formula, theory, length of the Te-S bond to the dissociating ligand before dissociation [Å], total WMBO to the leaving ligand, relaxed force constant of the dissociating bond [N/m], total Bader charge of the departing ligand in the reactant complex [e], electronic dissociation energy to unrelaxed fragments [kJ/mol]
gas-phase reaction TeH(SH) → TeH + SH, PBE0-D3(BJ), 2.378, 1.01, 209, -0.28, 249